Within DFT (PBE), cubic BaTiO3 (Pm-3m) (at 4 GPa) is found to have a lowest zone-center optical phonon frequency (negative if imaginary) of -228.1 cm^-1.
GeSn₂N₄ (P2₁/m, No. 11) was studied in SevenNet-l3i5 (machine-learned potential) (remark: without LO-TO splitting), where its maximum zone-center phonon frequency (no LO-TO splitting) equals 784 cm^-1.
NaIO₂Br₂ (Cmcm, No. 63) was studied in HSE06@PBE, where its calculated bandgap equals 2.99 eV.
Hf3Ti2CrN6 (Pm) was studied in HSEsol, where its largest local magnetic moment (spin contribution) equals 2.504 μB.
Within DFT-LDA, Fe3NiO4 (Pmmm) (-1% biaxial strain in the (001) plane) is found to have a largest local magnetic moment (spin contribution) of 3.635 μB.
the Cr-Fe-Hg-Zn compound CrFeHgZn (P4mm, No. 99) (at 6 GPa) was studied in DFT (PBE) (remark: not the ground state), where its net magnetic moment μ equals 1.40 Bohr magnetons per atom.
the Mn-Co-Pt compound Mn₅Co₃Pt₂ (P4/mmm, No. 123) was studied in rev-vdW-DF2, where its D(E) averaged from about 0.2 eV below to about 0.2 eV above E_F equals 0.859 states/eV per atom, its spin polarisation of the electronic states near the Fermi level equals 55.28 % and its largest local magnetic moment (spin contribution) equals 3.691 μB.
rutile HfO₂ (P4₂/mnm, No. 136) was studied in DFT-LDA, where its m_h* (harmonic average over directions) equals 2.198 m_e.
K5Cl4Br (R-3m) was studied in DFT (PBEsol), where its atomic volume equals 31.3 Å³/atom.
Within DFT-LDA, cubic double perovskite MoCaBa₂O₆ is found to have a K_0 of 136 GPa.
Pt₃PdSiGe₃ (Pm, No. 6) (+0.8% biaxial strain in the (010) plane) was studied in SevenNet-l3i5 (machine-learned potential), where its atomic volume equals 16.5 Å³/atom.
Within PBE+SOC, a 2D slab of AsSbSTe₂ is found to have an E_vac − E_VBM of 4.88 eV.
AgNbO3 (Pm-3m) was studied in DFT-LDA, where its lowest zone-center optical phonon frequency (negative if imaginary) equals -148.7 cm^-1.
Within DFT (PBE), magnesium osmium hydride (Mg₂OsH₆) (Fm3̄m, No. 225) is found to have a calculated bandgap of 3.34 eV.
BaGeO₃ (Amm2, No. 38) was studied in AM05 (remark: without LO-TO splitting), where its maximum zone-center phonon frequency (no LO-TO splitting) equals 720 cm^-1.
Within mBJ, lanthanum yttrium oxide (LaYO₃) (P2₁/m, No. 11) (remark: doubtful) is found to have a m_h* (harmonic average over directions) of 5.259 m_e.
Within WC, a 2D slab of SnHf₂S₅Se is found to have a calculated direct band gap of 1.131 eV.
Ti5NiSnGe (Amm2) was studied in DFT (PBEsol), where its D(E) averaged from about 0.2 eV below to about 0.2 eV above E_F equals 1.061 states/eV per atom.
ε-FeSi (P2₁3, No. 198) (+0.8% uniaxial strain along [001]) was studied in CHGNet 0.3.0 (machine-learned potential), where its atomic volume equals 11.0 Å³/atom.
Within PBE+D3, cubic perovskite CsGeI₃ is found to have an average electron effective mass of 0.07 m_e.
BaPbZr2O6 (Amm2) (-3% biaxial strain in the (100) plane) was studied in DFT (PBEsol), where its a-axis length equals 8.469 Å, its b-axis lattice constant equals 5.705 Å, its unit cell dimension c equals 5.773 Å, its calculated density equals 7.417 g/cc, its average nearest-neighbor distance equals 2.144 Å and its minimum first-shell coordination distance d_min of O equals 1.998 Å.
Within rVV10, Sn4SSe4Te3 (Pm) is found to have an average distance from the Sn site to its 6 nearest neighbors of 3.066 Å.
BiOBr (Pnma, No. 62) was studied in DFT (PBEsol), where its m_h* (harmonic average over directions) equals 1.058 m_e.
Within DFT (PBE), lanthanum boride (LaB₆) (Pm3̄m, No. 221) (+3% biaxial strain in the (001) plane, other dimensions held) is found to have a D(E) averaged from about 0.2 eV below to about 0.2 eV above E_F of 0.137 states/eV per atom.